First-principles data

We ran r2SCAN on an O atom (bonded to 3 Ga; 3.50 Å from the defect) at interstitial H (charge +1; as a hydroxyl; nearest metals Ga at 2.3 Å, Ga at 2.4 Å, Ga at 2.4 Å, Ga at 2.5 Å and Ga at 2.9 Å) in non-crystalline Ga2O3 (remark: not checked against measurements; a learned potential made the glass; without the cell's charged background, about 0.2 eV higher per unit of positive charge; with the core hole its sign may differ) and found that its initial-state O 1s binding-energy shift (relative to its element's mean in the defect-free film) is 0.69 eV and its initial-state O 1s binding-energy shift (relative to the same atom without the defect) is 0.25 eV.
When an O atom (bonded to 1 In, 2 Ga and 1 Zn; 2.47 Å from the defect) at interstitial H (charge +1; as a hydroxyl; nearest metals Zn at 2.4 Å, Ga at 2.4 Å, In at 2.4 Å, Zn at 2.6 Å and In at 2.7 Å) in amorphous phase of In-Ga-Zn-O with 2:1:3 cation stoichiometry is calculated with r2SCAN (remark: not checked against measurements; a learned potential made the glass; includes a lasting rearrangement of the glass; without the cell's charged background, about 0.2 eV higher per unit of positive charge; with the core hole its sign may differ), the initial-state O 1s binding-energy shift (relative to its element's mean in the defect-free film) is 0.44 eV and the initial-state O 1s binding-energy shift (relative to the same atom without the defect) is -0.23 eV.
We ran r2SCAN on an O atom (bonded to 1 In, 1 Ga and 1 Zn; 3.41 Å from the defect) at interstitial H (charge +1; as a hydroxyl; nearest metals Ga at 2.5 Å, Ga at 2.5 Å, Ga at 3.3 Å, Zn at 3.4 Å and Ga at 3.5 Å) in amorphous phase of In-Ga-Zn-O with 1:3:2 cation stoichiometry (remark: not checked against measurements; a learned potential made the glass; without the cell's charged background, about 0.2 eV higher per unit of positive charge; with the core hole its sign may differ) and found that its initial-state O 1s binding-energy shift (relative to its element's mean in the defect-free film) is 0.31 eV and its initial-state O 1s binding-energy shift (relative to the same atom without the defect) is 0.06 eV.
When an O atom (bonded to 1 In, 1 Ga and 2 Zn; 3.27 Å from the defect) at an O vacancy with one H 2.2 Å away (charge -1; as H on metal; the missing O was bonded to 2 In and 1 Zn; the metals nearest to the vacant site are In at 1.6 Å, Zn at 1.7 Å, In at 2.4 Å, Ga at 3.3 Å and In at 3.5 Å) in amorphous phase of In-Ga-Zn-O with 3:1:1 cation stoichiometry is calculated with r2SCAN (remark: not checked against measurements; a learned potential made the glass; it may ionize in a larger cell; metals trap two of the electrons, and in HSE06 such forms are almost never as stable as charge +1; without the cell's charged background, about 0.2 eV higher per unit of positive charge; with the core hole its sign may differ), the initial-state O 1s binding-energy shift (relative to its element's mean in the defect-free film) is 0.21 eV and the initial-state O 1s binding-energy shift (relative to the same atom without the defect) is -0.26 eV.
We ran r2SCAN on an O atom (bonded to 3 In and 1 Ga; 2.69 Å from the defect) at an O vacancy holding one H (charge -1; as H on metal; the missing O was bonded to 2 In and 1 Ga; nearest metals Ga at 1.8 Å, In at 2.0 Å, In at 2.4 Å, In at 3.4 Å and In at 3.5 Å) in amorphous oxide of In and Ga in the atomic ratio 2:1 (remark: not checked against measurements; a learned potential made the glass; it may ionize in a larger cell; metals trap two of the electrons, and in HSE06 such forms are almost never as stable as charge +1; includes a lasting rearrangement of the glass; without the cell's charged background, about 0.2 eV higher per unit of positive charge; with the core hole its sign may differ) and found that its initial-state O 1s binding-energy shift (relative to its element's mean in the defect-free film) is 0.11 eV and its initial-state O 1s binding-energy shift (relative to the same atom without the defect) is 0.15 eV.
We ran r2SCAN on an O atom (bonded to 1 Ga and 2 Zn; 1.71 Å from the defect) at an O vacancy holding two H (charge +2; as one H on metal and a hydroxyl; the missing O was bonded to 2 In and 2 Zn; nearest metals In at 1.9 Å, Zn at 2.1 Å, Zn at 2.2 Å, Ga at 3.1 Å and In at 3.2 Å) in amorphous phase of In-Ga-Zn-O with 1:1:4 cation stoichiometry (remark: not checked against measurements; a learned potential made the glass; without the cell's charged background, about 0.2 eV higher per unit of positive charge; with the core hole its sign may differ) and found that its initial-state O 1s binding-energy shift (relative to its element's mean in the defect-free film) is 0.57 eV and its initial-state O 1s binding-energy shift (relative to the same atom without the defect) is 0.46 eV.
We ran r2SCAN on an O atom (bonded to 1 In and 3 Ga; to 3 Ga without the defect; 3.57 Å from the defect) at an O vacancy (charge 0; the missing O was bonded to 1 In, 1 Ga and 1 Zn; nearest metals Zn at 2.1 Å, In at 2.3 Å, Ga at 2.5 Å, Ga at 2.6 Å and Zn at 3.2 Å) in amorphous phase of In-Ga-Zn-O with 3:2:1 cation stoichiometry (remark: not checked against measurements; a learned potential made the glass; with the core hole its sign may differ) and found that its initial-state O 1s binding-energy shift (relative to its element's mean in the defect-free film) is 0.39 eV and its initial-state O 1s binding-energy shift (relative to the same atom without the defect) is 0.12 eV.
We ran r2SCAN on an O atom (bonded to 1 Ga and 3 Zn; 3.46 Å from the defect) at an O vacancy holding one H (charge +1; as H on metal; the missing O was bonded to 2 Ga and 2 Zn; nearest metals Zn at 1.8 Å, Ga at 1.9 Å, Ga at 2.4 Å, Zn at 2.4 Å and Ga at 3.5 Å) in amorphous phase of In-Ga-Zn-O with 1:3:6 cation stoichiometry (remark: not checked against measurements; a learned potential made the glass; without the cell's charged background, about 0.2 eV higher per unit of positive charge; with the core hole its sign may differ) and found that its initial-state O 1s binding-energy shift (relative to its element's mean in the defect-free film) is -0.17 eV and its initial-state O 1s binding-energy shift (relative to the same atom without the defect) is -0.28 eV.
When an O atom (bonded to 4 Zn; 3.83 Å from the defect) at interstitial H (charge +1; as a hydroxyl; nearest metals Zn at 2.4 Å, Ga at 2.4 Å, Zn at 2.5 Å, Zn at 2.7 Å and Ga at 2.9 Å) in amorphous oxide of Ga and Zn in the atomic ratio 1:2 is calculated with r2SCAN (remark: not checked against measurements; a learned potential made the glass; without the cell's charged background, about 0.2 eV higher per unit of positive charge; with the core hole its sign may differ), the initial-state O 1s binding-energy shift (relative to its element's mean in the defect-free film) is -0.35 eV and the initial-state O 1s binding-energy shift (relative to the same atom without the defect) is 0.08 eV.
When an O atom (bonded to 2 In and 1 Ga; 3.04 Å from the defect) at an O vacancy with one H 2.2 Å away (charge -1; as H on metal; the missing O was bonded to 2 In and 1 Ga; the metals nearest to the vacant site are In at 1.4 Å, In at 1.9 Å, Ga at 2.9 Å, Zn at 3.0 Å and Ga at 3.1 Å) in amorphous InGaZnO4 of low density (5.53 g/cm³) is calculated with r2SCAN (remark: not checked against measurements; a learned potential made the glass; it may ionize in a larger cell; metals trap two of the electrons, and in HSE06 such forms are almost never as stable as charge +1; without the cell's charged background, about 0.2 eV higher per unit of positive charge; with the core hole its sign may differ), the initial-state O 1s binding-energy shift (relative to its element's mean in the defect-free film) is -0.37 eV and the initial-state O 1s binding-energy shift (relative to the same atom without the defect) is 0.01 eV.
When an O atom (bonded to 1 In, 2 Ga and 1 Zn; 2.67 Å from the defect) at interstitial H (charge -1; as H on metal; nearest metals Ga at 1.6 Å, Zn at 2.1 Å, In at 2.8 Å, Zn at 3.0 Å and Zn at 3.2 Å) in amorphous In-Ga-Zn oxide (In:Ga:Zn = 1:2:1) is calculated with r2SCAN (remark: not checked against measurements; a learned potential made the glass; usually not the lowest form at this charge; without the cell's charged background, about 0.2 eV higher per unit of positive charge; with the core hole its sign may differ), the initial-state O 1s binding-energy shift (relative to its element's mean in the defect-free film) is 0.34 eV and the initial-state O 1s binding-energy shift (relative to the same atom without the defect) is -0.14 eV.
When an O atom (bonded to 3 Ga; 3.57 Å from the defect) at an O vacancy holding one H (charge +1; as H on metal; the missing O was bonded to 2 In and 2 Ga; nearest metals Ga at 1.9 Å, Ga at 2.4 Å, In at 2.4 Å, In at 2.8 Å and In at 3.4 Å) in amorphous phase of In-Ga-Zn-O with 2:3:1 cation stoichiometry is calculated with r2SCAN (remark: not checked against measurements; a learned potential made the glass; without the cell's charged background, about 0.2 eV higher per unit of positive charge; with the core hole its sign may differ), the initial-state O 1s binding-energy shift (relative to its element's mean in the defect-free film) is 0.84 eV and the initial-state O 1s binding-energy shift (relative to the same atom without the defect) is 0.18 eV.
When an O atom (bonded to 2 Ga and 1 Zn; 3.19 Å from the defect) at interstitial H (charge -1; as H on metal; nearest metals Ga at 1.7 Å, Ga at 1.8 Å, Ga at 2.8 Å, Ga at 3.0 Å and Ga at 3.6 Å) in amorphous oxide of Ga and Zn in the atomic ratio 5:1 is calculated with r2SCAN (remark: not checked against measurements; a learned potential made the glass; usually not the lowest form at this charge; includes a lasting rearrangement of the glass; without the cell's charged background, about 0.2 eV higher per unit of positive charge; with the core hole its sign may differ), the initial-state O 1s binding-energy shift (relative to its element's mean in the defect-free film) is 0.21 eV and the initial-state O 1s binding-energy shift (relative to the same atom without the defect) is -0.23 eV.
When an O atom (bonded to 4 In; 2.94 Å from the defect) at an O vacancy (charge +2; the missing O was bonded to 4 In; nearest metals In at 2.5 Å, In at 2.6 Å, In at 2.7 Å, In at 2.8 Å and Ga at 2.9 Å) in amorphous oxide of In and Ga in the atomic ratio 3:1 is calculated with r2SCAN (remark: not checked against measurements; a learned potential made the glass; without the cell's charged background, about 0.2 eV higher per unit of positive charge; with the core hole its sign may differ), the initial-state O 1s binding-energy shift (relative to its element's mean in the defect-free film) is 0.29 eV and the initial-state O 1s binding-energy shift (relative to the same atom without the defect) is 0.16 eV.
When an O atom (neighbours Ga at 1.87 Å (which has 4 O), Ga at 1.93 Å (5 O), Zn at 1.94 Å (4 O); 2.36 Å from the defect) at interstitial H (charge -1; as H on metal; nearest metals Ga at 1.5 Å, Zn at 2.2 Å, Ga at 2.7 Å, Ga at 3.2 Å and Zn at 3.7 Å) in amorphous oxide of Ga and Zn in the atomic ratio 2:1 is calculated with r2SCAN (remark: not checked against measurements; a learned potential made the glass; usually not the lowest form at this charge; without the cell's charged background, about 0.2 eV higher per unit of positive charge; with the core hole its sign may differ), the initial-state O 1s binding-energy shift (relative to its element's mean in the defect-free film) is -0.31 eV and the initial-state O 1s binding-energy shift (relative to the same atom without the defect) is -0.89 eV.
When an O atom (bonded to 2 In and 2 Zn; 3.31 Å from the defect) at an O vacancy (charge +2; the missing O was bonded to 2 In and 1 Zn; nearest metals In at 2.4 Å, Zn at 2.6 Å, In at 2.8 Å, In at 3.0 Å and In at 3.1 Å) in amorphous oxide of In and Zn in the atomic ratio 2:1 is calculated with r2SCAN (remark: not checked against measurements; a learned potential made the glass; without the cell's charged background, about 0.2 eV higher per unit of positive charge; with the core hole its sign may differ), the initial-state O 1s binding-energy shift (relative to its element's mean in the defect-free film) is 0.14 eV and the initial-state O 1s binding-energy shift (relative to the same atom without the defect) is -0.18 eV.
When an O atom (bonded to 1 In and 3 Zn; 3.20 Å from the defect) at an O vacancy (charge 0; the missing O was bonded to 1 In and 3 Zn; nearest metals Zn at 1.8 Å, Zn at 1.9 Å, In at 2.2 Å, Zn at 2.8 Å and Zn at 3.4 Å) in amorphous oxide of In and Zn in the atomic ratio 1:3 is calculated with r2SCAN (remark: not checked against measurements; a learned potential made the glass; with the core hole its sign may differ), the initial-state O 1s binding-energy shift (relative to its element's mean in the defect-free film) is 0.39 eV and the initial-state O 1s binding-energy shift (relative to the same atom without the defect) is 0.14 eV.
When an O atom (bonded to 1 In and 3 Ga; to 3 Ga without the defect; 2.55 Å from the defect) at an O vacancy holding two H (charge 0; as two H on metals; the missing O was bonded to 1 In and 2 Ga; nearest metals Ga at 2.0 Å, In at 2.0 Å, Ga at 2.4 Å, Ga at 3.0 Å and Ga at 3.2 Å) in amorphous In-Ga oxide (In:Ga = 1:5) is calculated with r2SCAN (remark: not checked against measurements; a learned potential made the glass; with the core hole its sign may differ), the initial-state O 1s binding-energy shift (relative to its element's mean in the defect-free film) is 0.12 eV and the initial-state O 1s binding-energy shift (relative to the same atom without the defect) is 0.28 eV.
When an O atom (bonded to 2 In and 2 Ga; to 1 In and 2 Ga without the defect; 2.59 Å from the defect) at an O vacancy with one H 2.3 Å away (charge -1; as H on metal; the missing O was bonded to 1 In and 2 Ga; the metals nearest to the vacant site are Ga at 1.7 Å, In at 1.7 Å, Ga at 2.2 Å, Zn at 3.2 Å and In at 3.2 Å) in amorphous phase of In-Ga-Zn-O with 2:1:1 cation stoichiometry is calculated with r2SCAN (remark: not checked against measurements; a learned potential made the glass; it may ionize in a larger cell; metals trap two of the electrons, and in HSE06 such forms are almost never as stable as charge +1; without the cell's charged background, about 0.2 eV higher per unit of positive charge; with the core hole its sign may differ), the initial-state O 1s binding-energy shift (relative to its element's mean in the defect-free film) is 0.05 eV and the initial-state O 1s binding-energy shift (relative to the same atom without the defect) is 0.15 eV.
When an O atom (bonded to 4 In; 2.65 Å from the defect) at an O vacancy with one H 3.7 Å away (charge -1; as H on metal; the missing O was bonded to 4 In; the metals nearest to the vacant site are Ga at 1.7 Å, In at 1.7 Å, In at 1.8 Å, In at 3.2 Å and Zn at 3.6 Å) in amorphous phase of In-Ga-Zn-O with 4:1:1 cation stoichiometry is calculated with r2SCAN (remark: not checked against measurements; a learned potential made the glass; it may ionize in a larger cell; metals trap two of the electrons, and in HSE06 such forms are almost never as stable as charge +1; without the cell's charged background, about 0.2 eV higher per unit of positive charge; with the core hole its sign may differ), the initial-state O 1s binding-energy shift (relative to its element's mean in the defect-free film) is -0.05 eV and the initial-state O 1s binding-energy shift (relative to the same atom without the defect) is 0.12 eV.
We ran r2SCAN on an O atom (bonded to 3 In and 1 Ga; 2.79 Å from the defect) at an O vacancy (charge 0; the missing O was bonded to 2 Ga and 1 Zn; nearest metals Ga at 1.5 Å, Ga at 1.7 Å, Zn at 2.1 Å, Ga at 3.2 Å and In at 3.5 Å) in amorphous phase of In-Ga-Zn-O with 10:1:1 cation stoichiometry (remark: not checked against measurements; a learned potential made the glass; it may ionize in a larger cell; with the core hole its sign may differ) and found that its initial-state O 1s binding-energy shift (relative to its element's mean in the defect-free film) is 0.33 eV and its initial-state O 1s binding-energy shift (relative to the same atom without the defect) is -0.04 eV.
We ran r2SCAN on an O atom (neighbours Ga at 1.84 Å (which has 3 O), In at 2.09 Å (5 O), Zn at 2.16 Å (4 O), In at 2.39 Å (7 O); 2.54 Å from the defect) at an O vacancy holding one H (charge -1; as H on metal; the missing O was bonded to 1 In, 1 Ga and 1 Zn; nearest metals Ga at 1.7 Å, In at 2.2 Å, Zn at 2.4 Å, Zn at 3.1 Å and Zn at 3.2 Å) in amorphous phase of In-Ga-Zn-O with 1:1:2 cation stoichiometry (remark: not checked against measurements; a learned potential made the glass; it may ionize in a larger cell; metals trap two of the electrons, and in HSE06 such forms are almost never as stable as charge +1; without the cell's charged background, about 0.2 eV higher per unit of positive charge; with the core hole its sign may differ) and found that its initial-state O 1s binding-energy shift (relative to its element's mean in the defect-free film) is -0.39 eV and its initial-state O 1s binding-energy shift (relative to the same atom without the defect) is 0.33 eV.
We ran r2SCAN on an O atom (bonded to 2 In and 1 Zn; to 2 In and 2 Zn without the defect; 3.92 Å from the defect) at an O vacancy holding one H (charge +1; as H on metal; the missing O was bonded to 2 In and 1 Zn; nearest metals Zn at 1.8 Å, In at 2.0 Å, In at 2.3 Å, In at 3.2 Å and Zn at 3.5 Å) in amorphous oxide of In and Zn in the atomic ratio 1:2 (remark: not checked against measurements; a learned potential made the glass; without the cell's charged background, about 0.2 eV higher per unit of positive charge; with the core hole its sign may differ) and found that its initial-state O 1s binding-energy shift (relative to its element's mean in the defect-free film) is 0.10 eV and its initial-state O 1s binding-energy shift (relative to the same atom without the defect) is 0.00 eV.
We ran r2SCAN on an O atom (bonded to 3 Ga; 3.54 Å from the defect) at an O vacancy (charge +2; the missing O was bonded to 3 Ga; nearest metals Ga at 1.9 Å, Ga at 2.1 Å, Ga at 2.4 Å, Ga at 3.1 Å and In at 3.3 Å) in amorphous oxide of In and Ga in the atomic ratio 1:2 (remark: not checked against measurements; a learned potential made the glass; without the cell's charged background, about 0.2 eV higher per unit of positive charge; with the core hole its sign may differ) and found that its initial-state O 1s binding-energy shift (relative to its element's mean in the defect-free film) is -0.08 eV and its initial-state O 1s binding-energy shift (relative to the same atom without the defect) is -0.09 eV.
When an O atom (bonded to 1 Ga and 2 Zn; 2.17 Å from the defect) at interstitial H (charge -1; as a hydroxyl; nearest metals Ga at 2.3 Å, Zn at 2.6 Å, Zn at 2.7 Å, Ga at 2.7 Å and Ga at 3.4 Å) in amorphous oxide of Ga and Zn in the atomic ratio 1:5 is calculated with r2SCAN (remark: not checked against measurements; a learned potential made the glass; metals trap two of the electrons, and in HSE06 such forms are almost never as stable as charge +1; without the cell's charged background, about 0.2 eV higher per unit of positive charge; with the core hole its sign may differ), the initial-state O 1s binding-energy shift (relative to its element's mean in the defect-free film) is -0.55 eV and the initial-state O 1s binding-energy shift (relative to the same atom without the defect) is -0.01 eV.
We ran r2SCAN on an O atom (bonded to 2 In and 1 Ga; 2.51 Å from the defect) at an O vacancy (charge 0; the missing O was bonded to 1 In and 2 Ga; nearest metals Ga at 1.5 Å, Ga at 1.7 Å, In at 2.3 Å, In at 3.5 Å and In at 3.6 Å) in amorphous In-Ga oxide (In:Ga = 1:1) (remark: not checked against measurements; a learned potential made the glass; with the core hole its sign may differ) and found that its initial-state O 1s binding-energy shift (relative to its element's mean in the defect-free film) is -0.37 eV and its initial-state O 1s binding-energy shift (relative to the same atom without the defect) is 0.16 eV.
When an O atom (bonded to 2 In, 1 Ga and 1 Zn; 2.66 Å from the defect) at an O vacancy with one H 3.4 Å away (charge -1; as H on metal; the missing O was bonded to 1 In, 1 Ga and 2 Zn; the metals nearest to the vacant site are In at 1.4 Å, In at 2.1 Å, In at 2.1 Å, Zn at 3.0 Å and Ga at 3.4 Å) in amorphous In-Ga-Zn oxide (In:Ga:Zn = 4:2:3) is calculated with r2SCAN (remark: not checked against measurements; a learned potential made the glass; metals trap two of the electrons, and in HSE06 such forms are almost never as stable as charge +1; without the cell's charged background, about 0.2 eV higher per unit of positive charge; with the core hole its sign may differ), the initial-state O 1s binding-energy shift (relative to its element's mean in the defect-free film) is 0.68 eV and the initial-state O 1s binding-energy shift (relative to the same atom without the defect) is -0.26 eV.
We ran r2SCAN on an O atom (bonded to 2 In and 2 Zn; 3.04 Å from the defect) at an O vacancy holding one H (charge -1; as H on metal; the missing O was bonded to 1 In, 1 Ga and 2 Zn; nearest metals Ga at 2.0 Å, Zn at 2.1 Å, Zn at 2.1 Å, In at 2.5 Å and Ga at 3.3 Å) in amorphous In-Ga-Zn oxide (In:Ga:Zn = 3:1:2) (remark: not checked against measurements; a learned potential made the glass; it may ionize in a larger cell; metals trap two of the electrons, and in HSE06 such forms are almost never as stable as charge +1; without the cell's charged background, about 0.2 eV higher per unit of positive charge; with the core hole its sign may differ) and found that its initial-state O 1s binding-energy shift (relative to its element's mean in the defect-free film) is 0.14 eV and its initial-state O 1s binding-energy shift (relative to the same atom without the defect) is 0.06 eV.
When an O atom (bonded to 3 In; 3.31 Å from the defect) (the lower in shift of 2 such) at interstitial H (charge +1; as a hydroxyl; nearest metals In at 2.7 Å, In at 2.7 Å, In at 2.7 Å, In at 3.2 Å and In at 3.8 Å) in non-crystalline In2O3 is calculated with r2SCAN (remark: not checked against measurements; a learned potential made the glass; the structure isn't a minimum in HSE06; without the cell's charged background, about 0.2 eV higher per unit of positive charge; with the core hole its sign may differ), the initial-state O 1s binding-energy shift (relative to its element's mean in the defect-free film) is -0.32 eV and the initial-state O 1s binding-energy shift (relative to the same atom without the defect) is -0.02 eV.
When an O atom (bonded to 1 Ga and 2 Zn; to 2 Ga and 1 Zn without the defect; 3.76 Å from the defect) at interstitial H (charge -1; as a hydroxyl; nearest metals Ga at 2.4 Å, Ga at 2.6 Å, Zn at 2.7 Å, Ga at 2.8 Å and Ga at 2.8 Å) in amorphous oxide of Ga and Zn in the atomic ratio 1:1 is calculated with r2SCAN (remark: not checked against measurements; a learned potential made the glass; metals trap two of the electrons; without the cell's charged background, about 0.2 eV higher per unit of positive charge; with the core hole its sign may differ), the initial-state O 1s binding-energy shift (relative to its element's mean in the defect-free film) is -0.73 eV and the initial-state O 1s binding-energy shift (relative to the same atom without the defect) is -0.79 eV.
When an O atom (bonded to 2 In and 1 Ga; 2.74 Å from the defect) at an O vacancy holding two H (charge 0; as two H on metals; the missing O was bonded to 3 In and 1 Zn; nearest metals In at 2.0 Å, Zn at 2.1 Å, In at 2.2 Å, In at 2.3 Å and Zn at 3.6 Å) in amorphous phase of In-Ga-Zn-O with 2:1:2 cation stoichiometry is calculated with r2SCAN (remark: not checked against measurements; a learned potential made the glass; with the core hole its sign may differ), the initial-state O 1s binding-energy shift (relative to its element's mean in the defect-free film) is 0.06 eV and the initial-state O 1s binding-energy shift (relative to the same atom without the defect) is -0.22 eV.
We ran r2SCAN on an O atom (bonded to 2 In and 2 Zn; 3.20 Å from the defect) at interstitial H (charge -1; as a hydroxyl; nearest metals Zn at 2.4 Å, Zn at 2.4 Å, Zn at 2.5 Å, In at 2.5 Å and In at 3.1 Å) in amorphous In-Zn oxide (In:Zn = 5:1) (remark: not checked against measurements; a learned potential made the glass; metals trap two of the electrons, and in HSE06 such forms are almost never as stable as charge +1; includes a lasting rearrangement of the glass; without the cell's charged background, about 0.2 eV higher per unit of positive charge; with the core hole its sign may differ) and found that its initial-state O 1s binding-energy shift (relative to its element's mean in the defect-free film) is 0.04 eV and its initial-state O 1s binding-energy shift (relative to the same atom without the defect) is 0.11 eV.